DFT results

## initially bare GaN(10-10), after replacing 2.0 N per nm² by 3 Cl each, 0.99 nm² cell
r2SCAN+rVV10 results
⟨q_Bader⟩ before modification, surface Ga sites taking up 1 added Cl: 1.60 e
mean net atomic charge (Bader) after modification, surface Ga with 1 added Cl neighbors: 1.67 e
dbb(Ga–N), mean over intact back bonds, before modification, surface Ga bonded to 1 added Cl: 1.906 Å
average backbond length to N after the modification for surface Ga bound to 1 of the added Cl (intact backbonds only): 1.947 Å

## chlorine-modified α-quartz SiO2(0001), obtained from the bare siloxane-terminated surface by replacing 2.8 O/nm² with 2 Cl apiece, 1.44 nm² surface cell
r2SCAN+rVV10 results
remark: a rebuilt layer, which a real surface needn't reach
⟨q_Bader⟩ before modification, lifted surface Si bonded to 2 added Cl: 3.35 e
mean Bader charge of lifted surface Si bonded to 2 Cl from the added atoms, after modification: 3.22 e
initial mean length of the Si–O back bonds that survive modification, for surface Si that ends up lifted and bonded to 2 added Cl: 1.610 Å
mean d(Si–O) of intact back bonds after modification (lifted surface Si bearing 2 added Cl): 1.611 Å

## O adsorbed on clean W(110), coverage 3.5 nm⁻², 0.85 nm² surface cell
r2SCAN+rVV10 results
⟨q_Bader⟩ before modification, surface W sites taking up 1 added O: -0.07 e
mean net atomic charge (Bader) after modification, surface W with 1 added O neighbors: 0.30 e
average initial length of the W–W back bonds left unbroken by the modification, for surface W atoms that bond to 1 added O: 2.717 Å
average backbond length to W after the modification for surface W bound to 1 of the added O (intact backbonds only): 2.736 Å

## initially bare Al(111), after adsorbing 29.0 H per nm², 0.83 nm² cell
r2SCAN+rVV10 results
remark: a rebuilt layer, which a real surface needn't reach
⟨q_Bader⟩ before modification, lifted surface Al bonded to 4 added H: 0.01 e
bond length d_avg before modification (unbroken backbonds to Al neighbors, lifted surface Al coordinated to 4 added H): 2.820 Å
⟨d_Al–Al⟩ of intact back bonds on the modified surface (lifted surface Al bearing 4 added H): 2.721 Å

## β-Si3N4(0001) with 6.0 F and 6.0 NH per nm², after adsorbing 1.3 HF per nm², 1.50 nm² cell
r2SCAN+rVV10 results
remark: a rebuilt layer, which a real surface needn't reach
⟨q_Bader⟩ before modification, lifted surface N bonded to 1 added H: -2.01 e
mean Bader charge of lifted surface N bonded to 1 H from the added atoms, after modification: -1.61 e
initial mean length of the N–Si back bonds that survive modification, for surface N that ends up lifted and bonded to 1 added H: 1.693 Å
mean d(N–Si) of intact back bonds after modification (lifted surface N bearing 1 added H): 1.669 Å

## a-InGaZnO4 with surface OH (rearranged structure) after OH → Br exchange at 1.7 sites/nm², 1.16 nm² surface cell
r2SCAN+rVV10 results
remark: one patch of a glass that a learned potential made
⟨q_Bader⟩ before modification, surface In sites taking up 1 added Br: 1.98 e
mean net atomic charge (Bader) after modification, surface In with 1 added Br neighbors: 1.89 e
dbb(In–O), mean over intact back bonds, before modification, surface In bonded to 1 added Br: 2.209 Å
average backbond length to O after the modification for surface In bound to 1 of the added Br (intact backbonds only): 2.217 Å

## AlN(10-10), with one F on each top Al and one H on each top N, after replacing 4.3 N per nm² by 3 F each, 0.93 nm² surface cell
r2SCAN+rVV10 results
remark: a rebuilt layer, which a real surface needn't reach
⟨q_Bader⟩ before modification, lifted surface Al bonded to 2 added F: 2.51 e
mean Bader charge of lifted surface Al bonded to 2 F from the added atoms, after modification: 2.62 e
initial mean length of the Al–N back bonds that survive modification, for surface Al that ends up lifted and bonded to 2 added F: 1.883 Å
mean d(Al–N) of intact back bonds after modification (lifted surface Al bearing 2 added F): 1.955 Å

## F adsorbed on clean Ir(111), coverage 15.7 nm⁻², 0.76 nm² surface cell
r2SCAN+rVV10 results
⟨q_Bader⟩ before modification, surface Ir sites taking up 1 added F: -0.07 e
mean net atomic charge (Bader) after modification, surface Ir with 1 added F neighbors: 0.46 e
average initial length of the Ir–Ir back bonds left unbroken by the modification, for surface Ir atoms that bond to 1 added F: 2.699 Å
average backbond length to Ir after the modification for surface Ir bound to 1 of the added F (intact backbonds only): 2.689 Å

## otherwise clean (10-10) surface of wurtzite ZnO at an adsorbed hydrogen coverage of 1.5 atoms nm⁻², 1.34 nm² surface cell
r2SCAN+rVV10 results
⟨q_Bader⟩ before modification, surface O sites taking up 1 added H: -1.24 e
mean net atomic charge (Bader) after modification, surface O with 1 added H neighbors: -1.25 e
dbb(O–Zn), mean over intact back bonds, before modification, surface O bonded to 1 added H: 1.885 Å
average backbond length to Zn after the modification for surface O bound to 1 of the added H (intact backbonds only): 2.056 Å

## initially bare Cu(110), after adsorbing 16.7 Cl per nm², 0.72 nm² cell
r2SCAN+rVV10 results
remark: a rebuilt layer, which a real surface needn't reach
⟨q_Bader⟩ before modification, surface Cu sites taking up 1 added Cl: 0.00 e
mean net atomic charge (Bader) after modification, surface Cu with 1 added Cl neighbors: 0.19 e
average initial length of the Cu–Cu back bonds left unbroken by the modification, for surface Cu atoms that bond to 1 added Cl: 2.519 Å
average backbond length to Cu after the modification for surface Cu bound to 1 of the added Cl (intact backbonds only): 2.514 Å

## silicon (111) surface, fully hydrogen-terminated with one H per top Si atom, after adsorbing 3.5 HCl per nm², 1.15 nm² surface cell
r2SCAN+rVV10 results
remark: a rebuilt layer, which a real surface needn't reach
⟨q_Bader⟩ before modification, surface Si sites taking up 1 added H: -0.01 e
mean net atomic charge (Bader) after modification, surface Si with 1 added H neighbors: 0.69 e
average initial length of the Si–Si back bonds left unbroken by the modification, for surface Si atoms that bond to 1 added H: 2.351 Å
average backbond length to Si after the modification for surface Si bound to 1 of the added H (intact backbonds only): 2.340 Å

## initially clean NiAl(110) after adsorption of 4.3 F atoms per nm², 0.92 nm² surface cell
r2SCAN+rVV10 results
remark: a rebuilt layer, which a real surface needn't reach
⟨q_Bader⟩ before modification, surface Al sites taking up 1 added F: 1.51 e
mean net atomic charge (Bader) after modification, surface Al with 1 added F neighbors: 1.90 e
dbb(Al–Ni), mean over intact back bonds, before modification, surface Al bonded to 1 added F: 2.511 Å
average backbond length to Ni after the modification for surface Al bound to 1 of the added F (intact backbonds only): 2.539 Å